Computed values

PBEsol ΔSCF on r²SCAN+rVV10 geometries run on Ir(111), with a quarter layer of O in fcc hollows (2×2), Si atom (bonded to 2 C and 2 Cl) of intact adsorbed SiMe2Cl2, coverage 0.98 per nm² (remark: not checked against measurements; at best metastable, as a reacted form is lower) finished: core-level Si 2p3/2 binding-energy shift (relative to Si bonded to 2 C and 2 Cl in gaseous SiMe2Cl2, after adding the adsorbate-free surface's work function) = -0.71 eV
r2SCAN run on hexagonal boron nitride, O_{N}–O_{N} pair, in the -1 charge state, C1 point group, lattice fixed at experiment finished: mean distance from O to 2 B neighbours (for the defect's O with the shorter distance to its nearest B) = 1.378 Å, mean distance from O to 2 B neighbours (for the defect's O with the longer distance to its nearest B) = 1.409 Å, net spin moment = 1 μB
r2SCAN run on substitutional Ga on an Si site near the amorphous SiO2/amorphous InGaZnO4 interface, 5.7 Å into the amorphous SiO2 from interface 1, at a site bonded to 4 O, Fermi level at the VBM of amorphous InGaZnO4, against α-Ga and Si (remark: one site in one model; not checked against measurements) finished: formation energy (charge -1) = 6.20 eV
rev-vdW-DF2//r²SCAN+rVV10 run on bare monoclinic WO3(001), reaction AlMe3 → AlMe2* + Me* (dissociative adsorption), 1.08 nm² cell (remark: not checked against measurements) finished: reaction energy (from the separated reactants to the product) = -0.40 eV